1. Zn2SrSb2 in P-3m1, no. 164: SevenNet-0 (machine-learned potential) formation energy from the elements -0.49 eV per atom
2. Bi8PdPt3 in R-3, no. 148: GGA-PBEsol (remark: doubtful: it includes the strain energy of another functional's geometry) formation energy from the elements -0.23 eV per atom
3. ordered Zr0.5Ti0.5SiO4 in P-4m2, no. 115: GGA-PBEsol formation energy from the elements -3.01 eV per atom
4. ordered TiGe0.5Si1.5 in C2, no. 5: GGA-PBE formation energy from the elements -0.50 eV per atom